Computed values

Crystal, Space group, Functional, Result
Au3ZrTe4, P-43m, r2SCAN+rVV10, Zr-site V_zz 0.00 ×10²¹ V/m²; Te-site V_zz -25.0 ×10²¹ V/m²; EFG asymmetry (Te) 0.00
La3Cu3Sb4, I-43d, r2SCAN, calculated band-gap energy 0.4 eV
MgIn2GeO6, R3, r2SCAN, electron effective mass in the ab plane 0.26 m₀; electron effective mass along [001] 0.28 m₀
SbAs3Se6, P2_1/m, r2SCAN+rVV10, Bader volume averaged over Sb sites 23.7 Å³; Bader volume averaged over As sites 19.0 Å³; Bader volume averaged over Se sites 29.3 Å³
K2LiPuCl6, P21/c, r2SCAN+U, magnetization 0.21 T
CeFe3B2, Cmmm, r2SCAN, 2p-projected electron count per B site in the occupied bands 2.6; band center ε_2p − E_F of occupied B states -3.56 eV
Y2Pd4Ga3Sn, P-4m2, r2SCAN, calculated band-gap energy 0.0 eV
UO2(IO3)2, P2_1/c, r2SCAN, bulk modulus B_0 27 GPa
Rb2VO(P2O7), P2_12_12_1, r2SCAN+U, average Rb Bader charge 0.90 e; average V Bader charge 2.15 e; average P Bader charge 3.86 e; average O Bader charge -1.46 e
CsMoH2Br8, P-1, r2SCAN+U+rVV10, hole effective density of states (Nv) at 300 K 1.3e+20 cm⁻³; E(VB) − E(VB−1) in the spin channel of the valence-band maximum 0.01 eV; absolute energy difference between the majority- and minority-spin VBMs 0.10 eV
GaSn2Ge, I-42d, r2SCAN, real part of the dielectric function at 633 nm 3.8; absorptive part ε_2 of the complex permittivity for 633 nm light 8.5
CaCo2Ga, P63/mmc, r2SCAN, ΔE_f -0.2 eV/atom